Calculated properties

crystal & symmetry & system & theory & remark & result \\
\hline
Mg1 O1 & Fm-3m & under [110] uniaxial tensile stress & DFT (r2SCAN) & not checked against measurements; approximate; only a few wavevectors were tested & σ$_{true}$ at first loss of stability (by phonon softening) 30.6 GPa; nominal tensile strain at the onset of instability 15.3 % \\
Mo & Im-3m & uniaxial deformation normal to the (110) planes, Poisson effect suppressed & DFT (r2SCAN) & not checked against measurements; approximate; only a few wavevectors were tested & σ$_{true}$ at first loss of stability (by phonon softening) 43.9 GPa; nominal tensile strain at the onset of instability 20.9 % \\
C & Fd-3m & uniaxial tension along [100] superimposed on a constant hydrostatic pressure of 4 GPa, other stress components relaxed, stress and strain relative to the hydrostatic state & DFT (r2SCAN) & not checked against measurements; approximate; only a few wavevectors were tested & ideal strength (true stress, limited by elastic instability) 216.7 GPa; nominal tensile strain at the onset of instability 32.0 % \\
Ru & P6$_{3}$/mmc & uniaxial deformation normal to the (0001) planes, Poisson effect suppressed & DFT (r2SCAN) & not checked against measurements; approximate; only a few wavevectors were tested & σ$_{true}$ at first loss of stability (by phonon softening) 36.9 GPa; nominal tensile strain at the onset of instability 7.2 % \\
Ga1 N1 & P6$_{3}$mc & wurtzite, equibiaxial tensile strain in the (11-20) plane, out-of-plane stress relaxed & DFT (r2SCAN) & not checked against measurements; approximate; only a few wavevectors were tested & ideal strength (true stress, limited by elastic instability) 33.7 GPa; biaxial ε$_{eng}$ at instability onset 12.9 % \\
Si2 W1 & I4/mmm & C11b-type, under equal biaxial tensile strains in (001), zero stress normal to the plane & DFT (r2SCAN) & not checked against measurements; approximate; only a few wavevectors were tested & σ$_{true}$ at first loss of stability (by phonon softening) 36.6 GPa; biaxial ε$_{eng}$ at instability onset 12.0 % \\
Co1 Si2 & Fm-3m & fluorite structure, [100] tension at a constant hydrostatic pressure of 8 GPa, other stress components relaxed, stress and strain relative to the hydrostatic state & DFT (r2SCAN) & not checked against measurements; run without spin, though a magnetic state lies lower at the highest stress; approximate; only a few wavevectors were tested & σ$_{true}$ at first loss of stability (by phonon softening) 14.8 GPa; nominal tensile strain at the onset of instability 12.5 % \\
Mo1 Si2 & I4/mmm & C11b-type structure, uniaxially strained normal to (110), without Poisson contraction & DFT (r2SCAN) & not checked against measurements; approximate; only a few wavevectors were tested & σ$_{true}$ at first loss of stability (by phonon softening) 32.7 GPa; nominal tensile strain at the onset of instability 11.0 % \\
Al2O3 & R-3c & corundum-type structure, in biaxial tension in (11-20), equal strains in the plane, free along its normal & DFT (r2SCAN) & not checked against measurements; approximate; only a few wavevectors were tested & ideal strength (true stress, limited by elastic instability) 30.2 GPa; biaxial ε$_{eng}$ at instability onset 8.1 % \\
Ga2 O3 & C2/m & β-Ga2O3 structure, b < c < a, β = 104°, uniaxial strain perpendicular to (001), in-plane lattice parameters fixed & DFT (r2SCAN) & not checked against measurements; approximate; only a few wavevectors were tested & ideal strength (true stress, limited by elastic instability) 26.8 GPa; nominal tensile strain at the onset of instability 9.2 % \\
Au & Fm-3m & under [111] uniaxial tensile stress & DFT (r2SCAN) & not checked against measurements; approximate; only a few wavevectors were tested & ideal strength (true stress, limited by elastic instability) 3.51 GPa; nominal tensile strain at the onset of instability 5.0 % \\
RuAl & Pm-3m & in biaxial tension in (110), equal strains in the plane, free along its normal & DFT (r2SCAN) & not checked against measurements; run without spin, though a magnetic state lies lower at the highest stress; approximate; only a few wavevectors were tested & σ$_{true}$ at first loss of stability (by phonon softening) 20.6 GPa; biaxial ε$_{eng}$ at instability onset 7.1 % \\
Al1 Ni1 & Pm-3m & uniaxial deformation normal to the (111) planes, Poisson effect suppressed & DFT (r2SCAN) & not checked against measurements; approximate; only a few wavevectors were tested & σ$_{true}$ at first loss of stability (by phonon softening) 25.1 GPa; nominal tensile strain at the onset of instability 12.1 % \\